Computed values

With r²SCAN + SOC, we obtain for GST-124 in R3m (remark: The undoped crystal's own electrons and holes change the coefficient by 10 μV/K or more up to 10¹⁹ per cm³ at 300 K, up to 10²⁰ at 600 K and up to 10²⁰ at 900 K, and the second set's often at heavier doping and lower temperature too. Those values hang on the overlap, and on giving electrons and holes the same relaxation time. r2SCAN can close a real gap. HSE06 gives these bands no gap) an undoped conductivity σ along lattice vector a divided by scattering time τ at 300 K of 4.3 ×10¹⁸ per Ω m s, an undoped conductivity σ along lattice vector a divided by scattering time τ at 600 K of 7.9 ×10¹⁸ per Ω m s, an undoped conductivity σ along lattice vector a divided by scattering time τ at 900 K of 12 ×10¹⁸ per Ω m s, an undoped electrical conductivity over relaxation time along the c axis at 300 K of 1.5 ×10¹⁸ per Ω m s, an undoped electrical conductivity over relaxation time along the c axis at 600 K of 2.5 ×10¹⁸ per Ω m s and an undoped electrical conductivity over relaxation time along the c axis at 900 K of 4.5 ×10¹⁸ per Ω m s.